[r2SCAN+rVV10] monoclinic HfO2(001) after amination, with bridge-bonded NH2 at 3.8 nm⁻² and bridge-bonded OH at 3.8 nm⁻², surface Hf atom (bonded to 6 O; 1.7 Å below the adsorbate-free surface's top heavy atom) beside reacted Sn(NMe2)4 (turned into C8H25N4Sn (with H from the slab, on Hf and N)), adsorption density 0.95 nm⁻² (remark: the surface is metastable, as it has a lower form; other products may be lower): d_min(Hf–O) = 1.98 angstrom, maximum bond distance r_max(Hf–O) = 2.33 angstrom